Formula  System  Method  Remark  ¹⁷O NMR quadrupolar coupling parameter C_Q [MHz]
low-density a-InGaZnO$_{4}$ model with ρ = 5.24 g·cm⁻³  O atom (bonded to 2 In and 1 Zn at 1.96 to 2.12 Å), quenched structure 1, no defects  HSE06 on r2SCAN geometries  such values missed their lab check; a learned potential made the glass  5.14